r²SCAN+rVV10 gives the (100) surface of LaTiBi3 (Pbcm) a work function φ of 4.19 eV.
r²SCAN gives the (010) surface of TiMnSi2 (Pbam) a work function φ of 3.83 eV.
r²SCAN gives a Hf<sub>2</sub>Mn<sub>3</sub>Ni(21-31) slab (R-3m) a work function φ of 3.75 eV.
r²SCAN gives a HfVAs(001) slab (Pnma) a work function φ of 3.92 eV.
r²SCAN+rVV10 gives the (130) surface of PrGeBi (Cmcm) a work function φ of 3.70 eV.
r²SCAN gives the (100) surface of SrPdAl (Pbcm) a work function φ of 2.44 eV.
r²SCAN gives a ScNiB<sub>2</sub>(210) slab (Pnma) (without spin polarization) a work function φ of 4.23 eV.
r²SCAN gives the (331) surface of purple gold (AuAl<sub>2</sub>) a work function φ of 4.48 eV.